Formula & Space group & System & Theory & Remark & Result \\
\hline
S2 Se2 Sn1 V1 & P2/m & two-dimensional structure, 1 layer & vdW-DF-C09 & - & electron work function 5.68 eV \\
W & Im$\bar{3}$m & substitutional Pb impurity, 1 in 54 & r2SCAN+SOC & doubtful & density of states within about 0.4 eV of the Fermi energy 0.421 states/eV per atom \\
Bi1 Sb1 Sc2 Te6 & Pm & two-dimensional structure, 1 layer & rVV10 & - & energy of cleavage 0.47 J/m2 \\
Ge1 Pd1 Pt1 & P3m1 & - & SevenNet-l3i5 (machine-learned potential) & doubtful: it relaxed to a cell whose proportions differ from the given one's by over 8% & B$_0$ 110 GPa \\